Calculated properties

TlLa$_{2}$VMo$_{2}$O$_{12}$ in C2/c by DFT (r2SCAN) -> G-modulus 31 GPa, modulus of elasticity 82 GPa
tetragonal CeC$_{2}$ in I4/mmm by DFT (r2SCAN) -> G-modulus 41 GPa, modulus of elasticity 105 GPa
Rh$_{2}$WO$_{6}$ in P$\bar{3}$1m by DFT (r2SCAN) -> G-modulus 122 GPa, modulus of elasticity 319 GPa
VMnCo4Ge2 in Amm2 by DFT (r2SCAN) -> G-modulus 100 GPa, modulus of elasticity 257 GPa
Nb3CuB3 in Cmcm by DFT (r2SCAN) -> G-modulus 188 GPa, modulus of elasticity 453 GPa
BaSO3 in R3m by DFT (r2SCAN) -> G-modulus 15 GPa, modulus of elasticity 41 GPa
Ti2GdNaO6 in No. 36 by DFT (r2SCAN) -> G-modulus 72 GPa, modulus of elasticity 182 GPa
Sr$_{4}$BiO$_{3}$ in R$\bar{3}$m by r2SCAN+rVV10 -> G-modulus 38 GPa, modulus of elasticity 97 GPa
KPb$_{2}$MgZnV$_{3}$O$_{12}$ in Cc by r2SCAN+U -> G-modulus 36 GPa, modulus of elasticity 94 GPa
Mg$_{4}$CuAg$_{3}$Sb$_{4}$ in I$\bar{4}$m2 by DFT (r2SCAN) -> G-modulus 19 GPa, modulus of elasticity 51 GPa
Cu$_{3}$GeTaNb$_{2}$O$_{11}$ in C2/c by DFT (r2SCAN) -> G-modulus 65 GPa, modulus of elasticity 176 GPa
MoI$_{3}$ in Pmmn by r2SCAN+rVV10 -> G-modulus 8 GPa, modulus of elasticity 20 GPa
Nb$_{3}$Tc$_{4}$Ga$_{2}$ in I4/mmm by DFT (r2SCAN) -> G-modulus 112 GPa, modulus of elasticity 289 GPa
LiScAl$_{2}$ in Fm$\bar{3}$m by r2SCAN+rVV10 -> G-modulus 35 GPa, modulus of elasticity 89 GPa
IrLiSe2 in No. 166 by r2SCAN+rVV10 -> G-modulus 31 GPa, modulus of elasticity 80 GPa
AgSi$_{2}$P$_{3}$ in Cmc2$_{1}$ by DFT (r2SCAN) -> G-modulus 45 GPa, modulus of elasticity 115 GPa